Calculated properties

DD-r2SCANH run on CaTiF6 (calcium fluorotitanate) in C2/m, point defect Y_Ca, 1-in-4 replacement finished: net spin moment of the cell = 1 μB, largest spin moment on one atom = 0.472 μB
LDA run on Ni8SiGe7 in R3 finished: density of states within about 0.4 eV of the Fermi level = 0.469 states/eV per atom